DFT results

crystal & space group & system & functional & remark & result \\
\hline
Mn3AuZn2 & P-3m1 & - & SevenNet-l3i5 (machine-learned potential) & - & softest optical mode frequency at q = 0 (negative if unstable) 48.57 cm^-1 \\
Zn2PbSn & Pm & - & MACE-MPA-0 (machine-learned potential) & doubtful & softest optical mode frequency at q = 0 (negative if unstable) 37.41 cm^-1 \\
orthorhombic PtOS & Cmmm & - & r²SCAN & doubtful: it includes the strain energy of another functional's geometry & E$_{f}$ -0.3 eV/atom \\
orthorhombic TiSi$_{2}$O$_{6}$ & C222 & ε$_{biax}$ = -0.75% in the (100) plane & optB88-vdW & doubtful & effective mass of electrons 2.78 m_0 \\